Relaxed structures from a DFT study of Zn on Si's site at the Lomer edge dislocation in Si (Fd-3m)

They can include metastable forms and reference structures, such as a clean host or a free molecule. Learned potentials proposed many of the starting structures, and made any amorphous part.

The defect in the dipole's cell (Si559Zn, charge -2), relaxed in r2SCAN:
560
Lattice="19.118 -19.3038 -1.9265 19.1181 19.3038 1.9234 0 0 15.3992" pbc="T T T"
Si 19.195 -17.25 -0.002
Si 21.211 -15.868 -0.002
Si 17.391 -15.835 0.001
Si 15.891 -11.68 -0.001
Si 19.628 -11.737 -0.003
Si 23.464 -11.739 0.003
Si 12.125 -11.555 -0.001
Si 25.437 -10.375 0.001
Si 10.193 -10.291 0
Si 14.048 -10.292 -0.001
Si 17.78 -10.319 -0.001
Si 21.55 -10.344 -0.003
Si 8.273 -6.471 0
Si 12.115 -6.47 -0.001
Si 15.826 -6.308 -0.001
Si 19.531 -6.192 -0.003
Si 23.401 -6.162 -0.006
Si 27.361 -6.028 -0.022
Si 31.259 -6.027 -0.022
Si 10.194 -5.237 0
Si 6.49 -5.021 0
Si 13.898 -5.021 -0.001
Si 17.578 -4.814 -0.003
Si 21.397 -4.805 -0.004
Si 25.295 -4.736 -0.011
Si 33.325 -4.737 -0.009
Si 29.309 -4.529 -0.022
Si 9.003 -1.241 0
Si 11.386 -1.242 0
Si 5.41 -0.764 0
Si 14.977 -0.762 -0.002
Si 1.538 -0.708 0
Si 18.849 -0.707 -0.002
Si 22.725 -0.668 -0.006
Si 35.898 -0.668 -0.006
Si 26.644 -0.538 -0.005
Si 31.981 -0.537 -0.005
Si 18.842 -18.594 1.923
Si 17.583 -14.478 1.923
Si 21.391 -14.499 1.926
Si 19.533 -13.102 1.923
Si 23.39 -13.139 1.926
Si 15.823 -12.993 1.925
Si 10.194 -9.011 1.925
Si 14.049 -9.008 1.924
Si 17.783 -8.982 1.923
Si 21.553 -8.952 1.922
Si 25.452 -8.93 1.92
Si 29.311 -8.918 1.919
Si 8.262 -7.746 1.925
Si 12.125 -7.745 1.925
Si 15.893 -7.621 1.923
Si 19.627 -7.56 1.922
Si 23.47 -7.564 1.92
Si 27.375 -7.468 1.912
Si 10.194 -3.991 1.925
Si 6.583 -3.72 1.925
Si 13.806 -3.72 1.924
Si 17.39 -3.457 1.923
Si 21.218 -3.434 1.921
Si 25.167 -3.342 1.918
Si 33.455 -3.343 1.92
Si 29.312 -3.124 1.924
Si 8.505 -2.476 1.924
Si 11.883 -2.477 1.925
Si 4.985 -2.098 1.925
Si 15.402 -2.096 1.923
Si 19.2 -2.052 1.922
Si 23.06 -2.02 1.921
Si 35.562 -2.021 1.921
Si 27.06 -1.89 1.92
Si 31.563 -1.89 1.919
Si 7.938 1.898 1.925
Si 12.449 1.898 1.924
Si 3.937 2.023 1.925
Si 16.45 2.023 1.923
Si 20.309 2.054 1.922
Si 24.096 2.106 1.928
Si 34.527 2.107 1.926
Si 27.625 2.479 1.921
Si 30.996 2.478 1.922
Si 10.193 3.115 1.924
Si 6.042 3.345 1.925
Si 14.344 3.345 1.924
Si 18.293 3.437 1.924
Si 22.114 3.467 1.927
Si 25.701 3.722 1.924
Si 32.92 3.722 1.924
Si 29.311 3.997 1.926
Si 8.258 7.489 1.925
Si 12.128 7.489 1.925
Si 16.039 7.564 1.93
Si 19.877 7.566 1.923
Si 23.613 7.624 1.924
Si 27.38 7.748 1.924
Si 10.193 8.94 1.915
Si 14.065 8.929 1.927
Si 17.954 8.958 1.924
Si 21.725 8.985 1.924
Si 25.457 9.011 1.924
Si 23.68 12.996 1.924
Si 16.102 13.14 1.921
Si 19.972 13.111 1.923
Si 18.106 14.498 1.922
Si 21.926 14.488 1.923
Si 19.193 -17.252 3.849
Si 21.208 -15.872 3.848
Si 17.39 -15.835 3.844
Si 15.892 -11.68 3.849
Si 19.629 -11.737 3.849
Si 23.47 -11.731 3.848
Si 25.448 -10.361 3.848
Si 14.048 -10.292 3.849
Si 17.781 -10.319 3.849
Si 21.551 -10.342 3.849
Si 12.115 -6.47 3.849
Si 15.826 -6.308 3.849
Si 19.532 -6.193 3.848
Si 23.4 -6.164 3.848
Si 27.353 -6.034 3.849
Si 31.268 -6.035 3.849
Si 10.194 -5.237 3.85
Si 13.898 -5.022 3.849
Si 17.579 -4.814 3.848
Si 21.396 -4.805 3.848
Si 25.291 -4.735 3.848
Si 33.33 -4.737 3.85
Si 29.311 -4.562 3.85
Si 9.003 -1.242 3.849
Si 11.385 -1.243 3.849
Si 5.409 -0.764 3.85
Si 14.977 -0.763 3.848
Si 1.536 -0.709 3.85
Si 18.85 -0.708 3.848
Si 22.724 -0.668 3.848
Si 35.897 -0.668 3.848
Si 26.664 -0.548 3.849
Si 31.958 -0.547 3.849
Si 7.545 0.546 3.849
Si 12.842 0.547 3.849
Si 3.601 0.668 3.85
Si 16.785 0.67 3.848
Si 20.661 0.711 3.847
Si 24.53 0.769 3.849
Si 34.093 0.77 3.847
Si 28.118 1.246 3.848
Si 30.502 1.246 3.85
Si 14.217 4.743 3.85
Si 21.922 4.824 3.849
Si 25.609 5.024 3.849
Si 33.013 5.024 3.848
Si 29.311 5.243 3.849
Si 8.231 6.041 3.849
Si 12.155 6.041 3.849
Si 19.973 6.201 3.849
Si 23.681 6.311 3.849
Si 27.39 6.475 3.849
Si 31.232 6.476 3.849
Si 17.951 10.35 3.849
Si 21.722 10.322 3.848
Si 25.456 10.295 3.849
Si 14.051 10.374 3.847
Si 16.033 11.738 3.847
Si 19.877 11.742 3.848
Si 23.613 11.682 3.848
Si 12.128 11.835 3.838
Si 22.115 15.845 3.849
Si 18.286 15.868 3.848
Si 20.305 17.251 3.848
Si 12.125 -11.554 3.85
Si 10.193 -10.291 3.85
Si 8.273 -6.471 3.85
Si 6.49 -5.022 3.85
Si 10.193 4.576 3.85
Si 6.17 4.744 3.85
Si 18.113 4.805 3.851
Si 16.114 6.165 3.852
Si 18.842 -18.596 5.775
Si 17.577 -14.485 5.774
Si 21.39 -14.499 5.771
Si 19.528 -13.107 5.773
Si 23.389 -13.139 5.769
Si 15.822 -12.994 5.774
Si 10.194 -9.01 5.775
Si 14.049 -9.008 5.774
Si 17.782 -8.983 5.774
Si 21.553 -8.952 5.774
Si 25.452 -8.93 5.777
Si 29.311 -8.917 5.778
Si 8.262 -7.746 5.776
Si 12.125 -7.745 5.775
Si 15.893 -7.621 5.774
Si 19.627 -7.561 5.774
Si 23.471 -7.564 5.776
Si 27.375 -7.468 5.786
Si 10.194 -3.991 5.775
Si 6.583 -3.72 5.775
Si 13.805 -3.72 5.774
Si 17.389 -3.457 5.773
Si 21.218 -3.434 5.774
Si 25.167 -3.342 5.778
Si 33.454 -3.343 5.779
Si 29.31 -3.125 5.777
Si 8.506 -2.476 5.774
Si 11.883 -2.477 5.774
Si 4.985 -2.098 5.775
Si 15.402 -2.096 5.773
Si 19.199 -2.052 5.773
Si 23.06 -2.02 5.775
Si 35.561 -2.02 5.775
Si 27.059 -1.889 5.78
Si 31.561 -1.89 5.779
Si 7.938 1.897 5.774
Si 12.448 1.897 5.774
Si 3.936 2.022 5.774
Si 16.451 2.023 5.773
Si 20.311 2.053 5.774
Si 24.096 2.106 5.77
Si 34.527 2.107 5.768
Si 27.625 2.479 5.776
Si 30.996 2.478 5.777
Si 10.193 3.114 5.774
Si 6.042 3.344 5.774
Si 14.344 3.344 5.774
Si 18.295 3.434 5.774
Si 22.114 3.467 5.771
Si 25.701 3.721 5.773
Si 32.92 3.721 5.773
Si 29.311 3.996 5.773
Si 8.258 7.491 5.775
Si 12.128 7.49 5.775
Si 16.034 7.572 5.774
Si 19.876 7.566 5.775
Si 23.612 7.624 5.774
Si 27.379 7.749 5.774
Si 10.193 8.939 5.775
Si 14.056 8.942 5.775
Si 17.953 8.96 5.775
Si 21.723 8.986 5.774
Si 25.456 9.012 5.774
Si 23.68 12.996 5.774
Si 16.104 13.138 5.775
Si 19.972 13.11 5.774
Si 18.107 14.498 5.775
Si 21.926 14.488 5.774
Si 19.194 -17.251 7.699
Si 21.21 -15.868 7.697
Si 17.384 -15.842 7.699
Si 15.89 -11.681 7.699
Si 19.627 -11.739 7.698
Si 23.464 -11.739 7.692
Si 12.125 -11.557 7.7
Si 25.437 -10.375 7.696
Si 10.193 -10.292 7.7
Si 14.047 -10.293 7.699
Si 17.779 -10.32 7.698
Si 21.549 -10.345 7.698
Si 8.273 -6.471 7.7
Si 12.115 -6.47 7.699
Si 15.826 -6.308 7.699
Si 19.531 -6.192 7.699
Si 23.401 -6.162 7.702
Si 27.362 -6.028 7.719
Si 31.26 -6.028 7.72
Si 10.194 -5.237 7.7
Si 6.49 -5.021 7.7
Si 13.898 -5.021 7.699
Si 17.578 -4.814 7.698
Si 21.397 -4.805 7.7
Si 25.296 -4.736 7.707
Si 33.326 -4.737 7.709
Si 29.31 -4.53 7.722
Si 9.003 -1.242 7.699
Si 11.386 -1.242 7.699
Si 5.41 -0.764 7.7
Si 14.976 -0.762 7.698
Si 1.538 -0.708 7.7
Si 18.849 -0.707 7.698
Si 22.724 -0.668 7.702
Si 35.897 -0.668 7.702
Si 26.642 -0.537 7.704
Si 31.98 -0.537 7.702
Si 7.545 0.547 7.699
Si 12.842 0.547 7.699
Si 3.602 0.669 7.7
Si 16.785 0.67 7.698
Si 20.661 0.709 7.699
Si 24.523 0.777 7.69
Si 34.098 0.778 7.688
Si 28.118 1.239 7.698
Si 30.503 1.239 7.699
Si 10.194 4.576 7.699
Si 6.169 4.743 7.698
Si 14.217 4.743 7.698
Si 18.114 4.805 7.697
Si 21.927 4.818 7.7
Si 25.608 5.022 7.699
Si 33.013 5.022 7.698
Si 29.311 5.24 7.699
Si 8.231 6.041 7.7
Si 12.155 6.041 7.7
Si 16.114 6.165 7.696
Si 19.976 6.197 7.699
Si 23.681 6.311 7.698
Si 27.39 6.473 7.698
Si 31.231 6.473 7.698
Si 21.722 10.322 7.699
Si 25.456 10.295 7.699
Si 14.052 10.374 7.703
Si 17.951 10.35 7.7
Si 16.033 11.738 7.703
Si 19.877 11.742 7.7
Si 23.612 11.683 7.699
Si 12.128 11.835 7.713
Si 22.115 15.845 7.699
Si 18.286 15.869 7.701
Si 20.305 17.251 7.699
Si 18.84 -18.595 9.623
Si 17.578 -14.485 9.623
Si 21.392 -14.497 9.622
Si 19.529 -13.107 9.623
Si 23.392 -13.136 9.622
Si 15.822 -12.995 9.624
Si 10.194 -9.011 9.624
Si 14.048 -9.009 9.624
Si 17.781 -8.983 9.623
Si 21.551 -8.952 9.622
Si 25.448 -8.941 9.611
Si 29.309 -8.905 9.629
Si 8.262 -7.746 9.625
Si 12.125 -7.746 9.624
Si 15.891 -7.622 9.624
Si 19.624 -7.562 9.623
Si 23.469 -7.568 9.627
Si 10.194 -3.991 9.624
Si 6.584 -3.719 9.625
Si 13.806 -3.719 9.624
Si 17.389 -3.456 9.623
Si 21.219 -3.432 9.625
Si 25.183 -3.341 9.636
Si 33.437 -3.343 9.639
Si 29.31 -3.09 9.646
Si 8.506 -2.475 9.624
Si 11.883 -2.476 9.624
Si 4.985 -2.097 9.625
Si 15.402 -2.096 9.623
Si 19.201 -2.051 9.623
Si 23.07 -2.026 9.625
Si 35.549 -2.027 9.625
Si 27.086 -1.889 9.604
Si 31.533 -1.889 9.602
Si 7.939 1.898 9.624
Si 12.449 1.898 9.624
Si 3.936 2.023 9.624
Si 16.451 2.023 9.623
Si 20.31 2.054 9.623
Si 24.103 2.097 9.626
Si 34.518 2.098 9.624
Si 27.625 2.476 9.624
Si 30.995 2.475 9.625
Si 10.194 3.115 9.624
Si 6.042 3.345 9.624
Si 14.345 3.345 9.624
Si 18.294 3.437 9.623
Si 22.119 3.461 9.624
Si 25.702 3.719 9.623
Si 32.918 3.719 9.623
Si 29.31 3.994 9.623
Si 8.258 7.49 9.625
Si 12.129 7.49 9.625
Si 16.04 7.564 9.619
Si 19.878 7.565 9.624
Si 23.613 7.623 9.624
Si 27.379 7.747 9.624
Si 10.193 8.94 9.635
Si 14.066 8.929 9.623
Si 17.955 8.957 9.625
Si 21.724 8.985 9.623
Si 25.456 9.01 9.624
Si 23.68 12.996 9.624
Si 16.103 13.141 9.629
Si 19.972 13.111 9.625
Si 18.107 14.498 9.626
Si 21.926 14.489 9.624
Si 27.35 -7.479 9.651
Si 19.194 -17.251 11.547
Si 21.211 -15.868 11.547
Si 17.385 -15.842 11.547
Si 15.891 -11.681 11.548
Si 19.627 -11.738 11.547
Si 23.469 -11.733 11.547
Si 12.125 -11.556 11.549
Si 25.444 -10.365 11.548
Si 10.193 -10.292 11.55
Si 14.048 -10.293 11.549
Si 17.78 -10.32 11.548
Si 21.55 -10.344 11.547
Si 8.275 -6.471 11.55
Si 12.113 -6.471 11.549
Si 15.82 -6.308 11.548
Si 19.518 -6.192 11.547
Si 23.382 -6.153 11.548
Si 27.358 -6.025 11.548
Si 31.262 -6.025 11.549
Si 10.194 -5.236 11.55
Si 6.495 -5.021 11.55
Si 13.894 -5.021 11.549
Si 17.57 -4.814 11.547
Si 21.38 -4.808 11.548
Si 25.291 -4.769 11.547
Zn 29.311 -4.569 11.548
Si 9.003 -1.241 11.549
Si 11.386 -1.242 11.549
Si 5.409 -0.763 11.55
Si 14.977 -0.762 11.548
Si 1.536 -0.708 11.549
Si 18.851 -0.707 11.548
Si 22.729 -0.669 11.548
Si 35.893 -0.669 11.547
Si 26.671 -0.562 11.549
Si 31.95 -0.562 11.548
Si 7.545 0.547 11.549
Si 12.842 0.548 11.549
Si 3.6 0.669 11.549
Si 16.786 0.67 11.548
Si 20.664 0.709 11.547
Si 24.541 0.76 11.548
Si 34.08 0.761 11.547
Si 28.118 1.238 11.548
Si 30.502 1.238 11.549
Si 10.194 4.577 11.549
Si 6.17 4.744 11.549
Si 14.217 4.743 11.548
Si 18.113 4.807 11.548
Si 21.927 4.818 11.549
Si 25.609 5.02 11.548
Si 33.013 5.02 11.548
Si 29.311 5.238 11.549
Si 16.113 6.167 11.549
Si 19.976 6.197 11.548
Si 23.682 6.309 11.548
Si 27.39 6.472 11.548
Si 31.231 6.472 11.548
Si 21.723 10.321 11.548
Si 25.456 10.295 11.548
Si 14.054 10.364 11.539
Si 17.952 10.351 11.549
Si 19.879 11.742 11.55
Si 23.613 11.682 11.548
Si 22.116 15.847 11.549
Si 20.304 17.251 11.548
Si 33.329 -4.772 11.551
Si 8.231 6.041 11.551
Si 12.156 6.041 11.55
Si 16.034 11.736 11.554
Si 12.15 11.825 11.579
Si 18.285 15.872 11.551
Si 27.351 -7.48 13.445
Si 18.843 -18.595 13.472
Si 17.578 -14.485 13.472
Si 21.392 -14.497 13.472
Si 19.529 -13.106 13.472
Si 23.392 -13.136 13.472
Si 15.823 -12.994 13.474
Si 10.194 -9.011 13.474
Si 14.049 -9.008 13.473
Si 17.781 -8.983 13.473
Si 21.552 -8.951 13.472
Si 25.448 -8.941 13.485
Si 29.311 -8.904 13.468
Si 8.262 -7.746 13.475
Si 12.125 -7.746 13.474
Si 15.892 -7.621 13.473
Si 19.624 -7.562 13.472
Si 23.47 -7.567 13.468
Si 10.194 -3.99 13.474
Si 6.583 -3.719 13.475
Si 13.805 -3.719 13.473
Si 17.389 -3.456 13.472
Si 21.219 -3.431 13.471
Si 25.184 -3.342 13.459
Si 33.437 -3.342 13.462
Si 29.312 -3.09 13.453
Si 8.506 -2.475 13.474
Si 11.883 -2.476 13.474
Si 4.985 -2.097 13.475
Si 15.402 -2.095 13.473
Si 19.201 -2.052 13.473
Si 23.071 -2.026 13.471
Si 35.551 -2.026 13.47
Si 27.088 -1.89 13.493
Si 31.535 -1.889 13.494
Si 7.938 1.898 13.474
Si 12.449 1.898 13.473
Si 3.936 2.023 13.474
Si 16.451 2.024 13.472
Si 20.31 2.053 13.472
Si 24.104 2.096 13.472
Si 34.519 2.098 13.47
Si 27.625 2.475 13.473
Si 30.996 2.474 13.474
Si 10.193 3.115 13.474
Si 6.042 3.345 13.474
Si 14.345 3.345 13.473
Si 18.294 3.437 13.473
Si 22.12 3.461 13.473
Si 25.702 3.719 13.474
Si 32.919 3.719 13.474
Si 29.311 3.993 13.474
Si 8.258 7.491 13.474
Si 12.128 7.492 13.474
Si 16.034 7.571 13.474
Si 19.877 7.565 13.473
Si 23.613 7.623 13.473
Si 27.38 7.747 13.473
Si 10.193 8.94 13.475
Si 14.059 8.939 13.474
Si 17.954 8.958 13.474
Si 21.724 8.985 13.473
Si 25.457 9.01 13.473
Si 23.686 12.996 13.473
Si 16.122 13.149 13.475
Si 19.986 13.112 13.474
Si 18.123 14.496 13.474
Si 21.935 14.489 13.473
Si 7.545 0.547 15.399
Si 12.842 0.548 15.398
Si 3.602 0.669 15.399
Si 16.785 0.67 15.397
Si 20.661 0.709 15.397
Si 24.525 0.776 15.407
Si 34.099 0.778 15.406
Si 28.119 1.239 15.399
Si 30.503 1.239 15.4
Si 10.193 4.577 15.399
Si 6.169 4.743 15.399
Si 14.217 4.743 15.399
Si 18.112 4.807 15.398
Si 21.927 4.818 15.397
Si 25.608 5.022 15.397
Si 33.014 5.022 15.397
Si 29.311 5.239 15.398
Si 8.23 6.041 15.398
Si 12.156 6.041 15.398
Si 16.112 6.168 15.399
Si 19.976 6.197 15.398
Si 23.681 6.31 15.398
Si 27.39 6.473 15.398
Si 31.232 6.473 15.398
Si 21.725 10.321 15.398
Si 25.457 10.295 15.398
Si 14.055 10.363 15.411
Si 17.953 10.351 15.399
Si 16.035 11.735 15.395
Si 19.88 11.741 15.398
Si 23.614 11.682 15.398
Si 12.152 11.826 15.372
Si 22.115 15.847 15.398
Si 18.285 15.872 15.397
Si 20.304 17.252 15.398
